{"formula": "gaseous C6H5I", "case": "name: iodobenzene", "xc": "ωB97X-D3(BJ)", "charge on the I atom from Hirshfeld population analysis (HPA) [e]": 0.03, "net Hirshfeld charge on the carbon atom carrying no hydrogen atoms [e]": -0.06, "net Hirshfeld charge on each CH fragment [e]": 0.00}
{"formula": "gaseous ICl⁻", "case": "doublet, anion of: iodine monochloride", "xc": "ωB97X-D3(BJ)", "charge on the I atom from Hirshfeld population analysis (HPA) [e]": -0.45, "charge on the Cl atom from Hirshfeld population analysis (HPA) [e]": -0.55, "Hirshfeld atomic spin population of iodine": 0.62, "Hirshfeld atomic spin population of chlorine": 0.38}
{"formula": "gaseous IF7⁺", "case": "doublet, in loosely held pieces, cation of: iodine heptafluoride", "xc": "ωB97X-D3(BJ)", "charge on the I atom from Hirshfeld population analysis (HPA) [e]": 1.17, "lowest Hirshfeld partial charge on any F atom [e]": -0.03, "most positive stockholder (Hirshfeld) charge of any F atom [e]": 0.02, "Hirshfeld atomic spin population of iodine": 0.00, "minimum Hirshfeld atomic spin population ρs(F)": 0.00, "highest Hirshfeld spin population among the fluorine atoms": 1}
{"formula": "gaseous IF5", "case": "name: iodine pentafluoride", "xc": "ωB97X-D3(BJ)", "charge on the I atom from Hirshfeld population analysis (HPA) [e]": 0.96, "lowest Hirshfeld partial charge on any F atom [e]": -0.20, "most positive stockholder (Hirshfeld) charge of any F atom [e]": -0.14}